Calculated properties

We ran r²SCAN on HgBe3Br8 [Cc] and found that its density ρ is 2.05 g cm⁻³, its formation energy ΔEcp relative to the most competing phases is 31 meV/atom and its cohesive energy per atom is 2.86 eV/atom.
When YMn2H [C2] is calculated with r²SCAN, the density ρ is 5.37 g cm⁻³ and the cohesive energy per atom is 3.44 eV/atom.
We ran r²SCAN on CsCl2F [R3m] and found that its density ρ is 3.32 g cm⁻³, its formation energy ΔEcp relative to the most competing phases is 33 meV/atom and its cohesive energy per atom is 2.56 eV/atom.
We ran r²SCAN on Sc2TiB5 [Cmcm] and found that its density ρ is 3.91 g cm⁻³, its formation energy ΔEcp relative to the most competing phases is 48 meV/atom, its cohesive energy per atom is 6.34 eV/atom and its total density of states (TDOS) at EF is 0.31 per eV per atom.
We ran r²SCAN on Lu2Sc2Hf3O12 [P-1] and found that its density ρ is 8.40 g cm⁻³, its formation energy ΔEcp relative to the most competing phases is 11 meV/atom and its cohesive energy per atom is 7.51 eV/atom.
We ran r²SCAN on Cs4Sn2Br3Cl9 [P4mm] and found that its density ρ is 3.68 g cm⁻³, its formation energy ΔEcp relative to the most competing phases is 3 meV/atom and its cohesive energy per atom is 3.09 eV/atom.
We ran r²SCAN on La2Bi4O9 [C2] and found that its density ρ is 8.25 g cm⁻³, its formation energy ΔEcp relative to the most competing phases is 58 meV/atom and its cohesive energy per atom is 4.92 eV/atom.
We ran r2SCAN+U on Cu3TiO4 [P2/m] and found that its density ρ is 5.45 g cm⁻³ and its formation energy ΔEcp relative to the most competing phases is 40 meV/atom.